Calculations on tetragonal Hg2AuBSe4 [I-4, tetragonal] with MACE-MPA-0 (machine-learned potential) yield a formation enthalpy of -0.1 eV/atom.
Calculations on trigonal Ga2AgAu2Lu [P-3m1, trigonal] with TM (remark: doubtful: it includes the strain energy of another functional's geometry) yield a formation enthalpy of -0.4 eV/atom.
Calculations on tetragonal InB2AlN4 [I-4, tetragonal] with r2SCAN yield a formation enthalpy of -0.7 eV/atom.
Calculations on cubic AlTa6Ge [Pm-3, cubic] with rSCAN (remark: doubtful: it includes the strain energy of another functional's geometry) yield a formation enthalpy of -0.2 eV/atom.
Calculations on Cr4Mg [I4/m] with HSE06 yield a formation enthalpy of 1.2 eV/atom.
Calculations on Ir5Pt [P4/mmm] with SevenNet-l3i5 (machine-learned potential) yield a formation enthalpy of 0.0 eV/atom.
With PBEsol, we obtain for tetragonal Ti4Sr3BaO12 [P4/mmm, tetragonal] a formation enthalpy of -3.2 eV/atom.
Calculations on monoclinic CuMgNaSe2 [P2/c, monoclinic] with MS-B86bl yield a formation enthalpy of -0.8 eV/atom.
With r2SCAN, we obtain for YHfB4 [P6/mmm] (2 + 2 superlattice) a formation enthalpy of -0.9 eV/atom.
With r2SCAN, we obtain for In3Ga2AsBi4 [R3m] a formation enthalpy of -0.1 eV/atom.
With SevenNet-l3i5 (machine-learned potential), we obtain for La2PtAuZn4 [Amm2] a formation enthalpy of -0.6 eV/atom.
Calculations on trigonal AsP3 [P-3m1, trigonal] with r2SCAN+D3(BJ) yield a formation enthalpy of 0.1 eV/atom.